First-principles data

Crystal; Symmetry; Functional; Result
V5RhGe2; P-4m2; r²SCAN; "number of electrons in occupied 4p states per Ge atom 3.2; occupied Ge 4p band centre relative to EF -4.15 eV"
Y4In3Ga; P4/mmm; r²SCAN; "number of electrons in occupied 4d states per Y atom 2.1; occupied Y 4d band centre relative to EF -2.11 eV; number of electrons in occupied 5s states per In atom 1.2; occupied In 5s band centre relative to EF -5.95 eV; number of electrons in occupied 5p states per In atom 2.2; occupied In 5p band centre relative to EF -2.29 eV"